Computed values

* CH3CH(CH3)NCH2 adsorbed on the Ni/Si-terminated NiSi(111) surface: rev-vdW-DF2 ΔZPE of adsorption 0.06 eV, total net Bader charge summed over the adsorbate atoms -1.38 e, adsorbate-induced work function change, one adsorbate per 1.16 nm² -0.80 eV, ω_max of the adsorbate (harmonic) 3015 cm^-1
* Hacac adsorbed on Co(0001), Hacac: acetylacetone (enol): rev-vdW-DF2 ΔZPE of adsorption -0.02 eV, total net Bader charge summed over the adsorbate atoms -0.75 e, adsorbate-induced work function change, one adsorbate per 0.85 nm² -1.00 eV, ω_max of the adsorbate (harmonic) 3333 cm^-1
* W((CH3)3CN)2(N(CH3)2)2 adsorbed on W(110): rev-vdW-DF2 ΔZPE of adsorption -0.04 eV, total net Bader charge summed over the adsorbate atoms -1.26 e, adsorbate-induced work function change, one adsorbate per 1.78 nm² -1.33 eV, ω_max of the adsorbate (harmonic) 3110 cm^-1
* Ru(dmpd)2 adsorbed on Ru(0001), dmpd: 2,4-dimethylpentadienyl: rev-vdW-DF2 ΔZPE of adsorption -0.11 eV, total net Bader charge summed over the adsorbate atoms -0.02 e, adsorbate-induced work function change, one adsorbate per 1.59 nm² -1.29 eV, ω_max of the adsorbate (harmonic) 3121 cm^-1